DFT results

Formula; System; Method; Remark; Result
V_O defect in amorphous In₂O₃; sample size 21 (sites that can act as electron traps), Fermi level at E_C; DFT-HSE06; "a learned potential made the glass; not checked against measurements"; percentage of sites whose stable charge state is +2 100 %
two H trapped at one O vacancy in amorphous Ga–Zn–O with an Ga:Zn cation ratio of 1:5; sample size 7 (sites that can act as electron traps), Fermi level at E_C; DFT-HSE06; "a learned potential made the glass; not checked against measurements"; "percentage of sites whose stable charge state is +2 57 %; percentage of sites whose stable charge state is 0 43 %"
an O vacancy holding two H in amorphous In-Ga-Zn oxide (In:Ga:Zn = 1:3:2); 8 sampled sites that can trap electrons, Fermi level at the conduction band minimum; DFT-HSE06; "a learned potential made the glass; not checked against measurements"; percentage of sites whose stable charge state is +2 100 %
V_O in amorphous In-Ga-Zn-O (In:Ga:Zn = 2:1:2 at. ratio); sample size 27 (sites that can act as electron traps), Fermi level at E_C; HSE06 (relaxed in HSE06); "a learned potential made the glass; not checked against measurements"; "percentage of sites whose stable charge state is +2 78 %; percentage of sites whose stable charge state is 0 22 %"